GaTbLi2 (space group Fm-3m, cubic), temperature: 300 by PBEsol -> Seebeck coefficient at zero doping and T = 300 K supported by both carrier scattering models -13 uV/K
Ru2TaTb (space group Fm-3m, cubic), temperature: 300 by r2SCAN -> Seebeck coefficient at zero doping and T = 300 K supported by both carrier scattering models -4 uV/K
AuTe2Cl (space group Cmcm, orthorhombic), temperature: 300 by r2SCAN -> Seebeck coefficient at zero doping and T = 300 K supported by both carrier scattering models 0 uV/K
CuHoPF (space group P4/nmm, tetragonal), temperature: 300 by r2SCAN -> Seebeck coefficient at zero doping and T = 300 K supported by both carrier scattering models -35 uV/K
CaMgPb (space group P4/nmm), temperature: 300 by PBE -> Seebeck coefficient at zero doping and T = 300 K supported by both carrier scattering models 0 uV/K
ThLi4Ge2 (space group R-3m, rhombohedral), temperature: 300 by r2SCAN -> Seebeck coefficient at zero doping and T = 300 K supported by both carrier scattering models -7 uV/K
rock-salt LaP (space group Fm-3m), temperature: 300 by r2SCAN -> Seebeck coefficient at zero doping and T = 300 K supported by both carrier scattering models -110 uV/K
Bi2TeCl (space group R-3m, rhombohedral), temperature: 300 by r2SCAN -> Seebeck coefficient at zero doping and T = 300 K supported by both carrier scattering models -64 uV/K
Li4CeSn2 (space group R-3m), temperature: 300 by LDA -> Seebeck coefficient at zero doping and T = 300 K supported by both carrier scattering models 253 uV/K
InTbLi2 (space group Fm-3m, cubic), temperature: 300 by PBEsol -> Seebeck coefficient at zero doping and T = 300 K supported by both carrier scattering models -14 uV/K